Within r2SCAN+rVV10, In₂SbTe (P4/mmm) is found to have an elongation of the equilibrium shape of 1.02, a flatness of the equilibrium shape of 1, a mean surface energy of the equilibrium shape of 0.45 J/m², a formation energy of a 5 nm particle of -0.142 eV per atom, a sphericity of the equilibrium shape of 0.87 and a share of the equilibrium shape on {001} of 24.6 %. Within r2SCAN, Hf8C5 (R-3m) is found to have a net magnetic moment of 0.00 μB per atom. Within r2SCAN, Cr₃Mo₂C₂ (C2/m) (remark: the magnetic order is undecided) is found to have a net magnetic moment of 0.11 μB per atom. Within r2SCAN, against HSE06's band edges, substitutional Mg on the Ga site in ordered AgGaSe₀.₅S₁.₅ (C2) is found to have a defect's acceptor level, above the valence-band top of 0.09 eV and a defect's deepest level, from the nearer band edge of 0.09 eV. BiGdSe₃ (R3m) was studied in r2SCAN+rVV10, where its volume equals 29.0 Å³ per atom. Within r2SCAN, the palmierite-type V₂Ba₃O₈ (0001) surface is found to have an adsorption energy of H2O of -0.92 eV. Within r2SCAN, the Zr₃AsN (010) surface (Cmcm) is found to have a work function of 4.48 eV. Within r2SCAN+U, NiCu₂TeO₆ (Ibca) is found to have a volume of 10.9 Å³ per atom. Within r2SCAN, a neutral Zn vacancy defect in SnZnPt (F4̄3m) (Zn-rich regime) is found to have a formation energy of 1.21 eV. Ni₃HfP₂ (C2/m) was studied in r2SCAN, where its net magnetic moment equals 0.00 μB per atom. SnCa₃Te₄ (P4/mmm) was studied in HSE06, where its calculated band gap equals 0.98 eV. Within PBEsol, Fe2Al3 (I4/mmm) (remark: the magnetic order is undecided) is found to have a largest atomic moment of 0.13 μB, a magnetisation of 0.05 T, a size of the spin polarisation at Fermi level of 38 % and a lead of parallel spins over the best other order of 1 meV per magnetic atom. GaLaSr₂O₅ (Fmmm) was studied in r2SCAN, where its volume equals 14.7 Å³ per atom. Within r2SCAN+rVV10, the GeI₂Cl (001) surface (C2/m) is found to have an ionization potential of 6.90 eV. Within r2SCAN, AlCu₂Sm (P6₃/mmc) (remark: 4f levels left out) is found to have a calculated band gap of 0.00 eV. L10 ZnNi was studied in r2SCAN, where its density equals 8.91 g/cm³, its energy above competing phases equals -51 meV/atom, its cohesive energy equals 3.32 eV/atom and its states at Fermi level equals 0.27 per eV per atom. the CuIn₈P₇F₄₈ (001) surface (P1) was studied in r2SCAN (remark: perhaps lowered by a distortion), where its surface energy equals 0.16 J/m². Within r2SCAN+U, with Pr³⁺ and U = 5 eV, Ba2PrSbO6 (R-3) (U: 5, valence: 3, element: Pr) is found to have a position of the highest filled 4f level by r2SCAN+U of -0.6 eV and a position of the lowest empty 4f level by r2SCAN+U of 5.0 eV. Within band alignment (HSE06, as a correction to r2SCAN+rVV10), the RuNdSr₂O₆ (111̄) surface (C2/m) (remark: from the mean of two faces 0.7 eV apart; about 1.4 eV less on a face of like energy; 4f levels left out) is found to have a barrier for electrons from InP by HSE06 at the most stable face of 1.63 eV. the Bi₈Zn₃La₄ (102) surface (I4̄2m) was studied in r2SCAN (remark: on (102), next to La and Zn), where its barrier to splitting gaseous H2 in r2SCAN equals 0.498 eV, its barrier to splitting adsorbed H2 in r2SCAN equals 0.64 eV, its transition-state energy for splitting H2 in r2SCAN equals 0.50 eV and its energy of H2's fragments side by side in r2SCAN equals -0.31 eV. Al₄PbCaO₈ (P2₁) was studied in r2SCAN, where its shear modulus equals 45 GPa and its Young's modulus equals 114 GPa. Ga4Sb3N (P-43m) was studied in r2SCAN, where its shear modulus equals 14 GPa and its Young's modulus equals 39 GPa. Within r2SCAN, Er2PdAl3 (R-3m) is found to have a density of 7.60 g/cm³, an energy above competing phases of 21 meV/atom and a states at Fermi level of 0.50 per eV per atom. Within r2SCAN, GaCe₃N (Pm3̄m) is found to have a bulk modulus of 47 GPa.